According to DFT (PBEsol), the (10-10) face of Sn2Ga3PtCa3 (P-62m) (6.2 Å film) has an electronic DOS in a window of about ±0.2 eV centered on the Fermi energy of 0.785 states/eV per atom.

According to DFT (LDA), the (110) surface of YAg2Al (Fm-3m) (7.1 Å film) has a workfunction of 3.6 eV.

At the DFT (PBEsol) level, Ag5PtNi2 (Cmmm) shows a computed Eg of 0.0 eV.

According to DFT (r2SCAN), Pt3S2O2 (P4232) has a mean atomic volume of 16 Å³/atom.

At the optPBE-vdW level, AgF (P63/mmc) shows an electronic DOS in a window of about ±0.4 eV centered on the Fermi energy of 0.555 states/eV per atom.

According to r²SCAN+SOC, a S atom occupying a P lattice site in Ga3InPAs3 (P3m1) (1 in 4) (remark: doubtful: it includes the strain energy of another functional's geometry) has a ΔE_sub of 0.3 eV.

At the DFT (PBEsol) level, GaAl3Co2 (Pn-3m) shows an enthalpy of formation of -0.3 eV per atom.

According to DFT (r2SCAN), the (101) face of AuFe2Zr3 (P4/mmm) (5.9 Å film) (remark: doubtful) has a total magnetic moment per atom of 0.3 μB/atom.